compound, symmetry, case, theory, remark, "relaxed work of separation (both faces together, in the 1×1 cell) [J/m²]", "rigid work of separation (both faces together, unrelaxed) [J/m²]", "peak traction (in rigid separation, estimated at r2SCAN's peak opening) [GPa]"
monoclinic hafnia, P2_1/c, "brittle cleavage parallel to the (001) crystallographic plane, monoclinic baddeleyite phase, a < b < c, β = 100°, cleaved between atomic layers 0.21 Å apart, both surfaces O-terminated", PBEsol on rescaled r2SCAN geometries, not checked against measurements, 3.43, 4.70, 36.9